Simulation summary

When SnGe$_2$Si$_2$ [Cm, #8] is calculated with DFT-LDA, the DOS near E$_F$ (about ±0.4 eV) is 0.102 states/eV per atom.
When a neutral Sr vacancy (next to 12 Sr) in BaSr4 [R-3m] (35-atom cell) is calculated with DFT (PBEsol), the DOS near E$_F$ (about ±0.4 eV) is 1.421 states/eV per atom.
We ran optB88-vdW on TaMoSe3Te [P3m1] (remark: doubtful) and found that its DOS near E$_F$ (about ±0.4 eV) is 0.427 states/eV per atom.
We ran DFT (PBE) on the $\mathrm{Cd_{Na}}$ defect in NaFeAs [P4/nmm, #129] (1/8 substitution) and found that its DOS near E$_F$ (about ±0.4 eV) is 0.674 states/eV per atom, its net spin magnetization integrated over the cell is 0.000 μ_B and its highest spin magnetic moment among all atomic sites is 1.841 μ_B.
When a 2D slab of NbMoS$_4$ (in-plane strain ε$_{xx}$ = ε$_{yy}$ = -1%) is calculated with GFN1-xTB (tight binding), the DOS near E$_F$ (about ±0.4 eV) is 0.592 states/eV per atom.
When Hf$_2$Zr$_3$NbN$_6$ [P2/m, #10] is calculated with DFT (PBEsol), the DOS near E$_F$ (about ±0.4 eV) is 0.328 states/eV per atom.
We ran DFT (PBEsol) on Ag5CuSn2 [Pm] and found that its DOS near E$_F$ (about ±0.4 eV) is 0.267 states/eV per atom.
When the $\mathrm{Ta_{Nb}}$ defect in NbWS$_2$Se$_2$ [P$\bar{6}$m2, #187] (1/4 substitution) is calculated with DFT-LDA, the DOS near E$_F$ (about ±0.4 eV) is 0.390 states/eV per atom.
We ran PBE+D3(BJ) on the $\mathrm{Al_{Si}}$ defect (4-fold site) in Si$_2$CGe [Pmn2$_1$, #31] (1/16 substitution) and found that its DOS near E$_F$ (about ±0.4 eV) is 0.138 states/eV per atom.
When InSb [Cmcm, #63] is calculated with r2SCAN meta-GGA, the DOS near E$_F$ (about ±0.4 eV) is 0.363 states/eV per atom.
We ran DFT (PBEsol) on ZrMoPt$_4$Si$_6$ [Pm, #6] and found that its DOS near E$_F$ (about ±0.4 eV) is 0.286 states/eV per atom.
When the $\mathrm{Ni_{Co}}$ defect in CsCo$_2$As$_2$ [I4/mmm, #139] (1/10 substitution) is calculated with optB88-vdW, the DOS near E$_F$ (about ±0.4 eV) is 0.626 states/eV per atom.
When Sr$_5$Al$_9$ [R$\bar{3}$m, #166] is calculated with LAK, the DOS near E$_F$ (about ±0.4 eV) is 0.392 states/eV per atom.
We ran r2SCAN meta-GGA on Co9S8 [Fm-3m] and found that its DOS near E$_F$ (about ±0.4 eV) is 0.410 states/eV per atom.
When the $\mathrm{P_{S}}$ defect (next to 6 Mo) in TiMoCS [P$\bar{6}$m2, #187] (25% P-doped) is calculated with DFT (PBE), the DOS near E$_F$ (about ±0.4 eV) is 0.499 states/eV per atom.
When the $\mathrm{Al_{Si}}$ defect (site 2 of 7) in Si$_7$C$_6$Ge [Cm, #8] (14.3% Al-doped) is calculated with optB88-vdW (remark: doubtful), the DOS near E$_F$ (about ±0.4 eV) is 0.106 states/eV per atom.
We ran DFT (PBE) on HfWN$_2$ [P$\bar{6}$m2, #187] and found that its DOS near E$_F$ (about ±0.4 eV) is 0.192 states/eV per atom, its G$_{VRH}$ is 195.8 GPa, its Young's modulus (Voigt–Reuss–Hill average) is 482.2 GPa, its C$_{11}$ is 566.4 GPa, its C$_{12}$ is 177.6 GPa and its C$_{13}$ is 149.2 GPa.
We ran r2SCAN meta-GGA on Ga substituting for Si in Ge6SiC [P3m1] (1 in 4) and found that its DOS near E$_F$ (about ±0.4 eV) is 0.119 states/eV per atom.
We ran optB86b-vdW on NaFe4Sb12 [Im-3] and found that its DOS near E$_F$ (about ±0.4 eV) is 0.727 states/eV per atom, its spin polarization around the Fermi energy is -55.22 % and its highest spin magnetic moment among all atomic sites is 0.750 μ_B. In the lab, it shows an ordered moment of 0.6 μB (filled skutterudite, powder, for Fe, 2 K, neutron diffraction).
We ran SCAN on ZrN [P$\bar{3}$m1, #164] and found that its DOS near E$_F$ (about ±0.4 eV) is 0.322 states/eV per atom.
When FeTi$_2$O$_4$ [Fd$\bar{3}$m, #227] is calculated with DFT (PBE) (remark: doubtful), the DOS near E$_F$ (about ±0.4 eV) is 0.725 states/eV per atom, the spin polarization around the Fermi energy is -67.85 % and the highest spin magnetic moment among all atomic sites is 3.309 μ_B.
When TaNbN$_2$ [P3m1, #156] is calculated with r2SCAN meta-GGA, the DOS near E$_F$ (about ±0.4 eV) is 0.166 states/eV per atom.
When a neutral Ti vacancy (site 3 of 3) in Ti3TaAl8 [Imm2] (24-atom cell) is calculated with MS2, the DOS near E$_F$ (about ±0.4 eV) is 0.420 states/eV per atom.
We ran DFT (PBEsol) on HfZrTi$_2$Si$_8$ [C2, #5] (remark: doubtful: it relaxed to a cell whose proportions differ from the given one's by over 8%) and found that its DOS near E$_F$ (about ±0.4 eV) is 0.273 states/eV per atom.
We ran SCAN on TaMoS2Se2 [P-6m2] (remark: doubtful) and found that its DOS near E$_F$ (about ±0.4 eV) is 0.378 states/eV per atom.
We ran DFT (PBE) on the $\mathrm{Al_{Si}}$ defect (site 1 of 4) in Ca$_3$LaSi$_8$ [P$\bar{4}$m2, #115] (12.5% Al-doped) and found that its DOS near E$_F$ (about ±0.4 eV) is 0.298 states/eV per atom.
When the neutral $\mathrm{Va_{W}}$ defect (site 2 of 3) in TaW$_3$S$_7$Se [P3m1, #156] (36 atoms per supercell) is calculated with optB88-vdW, the DOS near E$_F$ (about ±0.4 eV) is 0.276 states/eV per atom.
We ran r2SCAN meta-GGA on Cl substituting for C in TiNbCN [R3m] (7.69% Cl) and found that its DOS near E$_F$ (about ±0.4 eV) is 0.342 states/eV per atom.
We ran DFT (PBEsol) on the $\mathrm{N_{C}}$ defect (next to 3 Hf and 3 Nb) in TiHfNbC$_3$ [P3m1, #156] (8.33% N-doped) and found that its DOS near E$_F$ (about ±0.4 eV) is 0.257 states/eV per atom.
We ran r2SCAN meta-GGA on the neutral $\mathrm{Va_{Si}}$ defect (next to 2 Mo, 5 Si, 2 V and 1 W) in VWMo$_2$Si$_8$ [I$\bar{4}$m2, #119] (24 atoms per supercell) and found that its DOS near E$_F$ (about ±0.4 eV) is 0.430 states/eV per atom.
When NbMoS$_2$Se$_2$ [P$\bar{6}$m2, #187] is calculated with r²SCAN+rVV10 (remark: doubtful), the DOS near E$_F$ (about ±0.4 eV) is 0.407 states/eV per atom.
When the neutral $\mathrm{Va_{Rh}}$ defect in RuRh [R$\bar{3}$m, #166] (32 atoms per supercell) is calculated with DFT (PBE), the DOS near E$_F$ (about ±0.4 eV) is 1.220 states/eV per atom.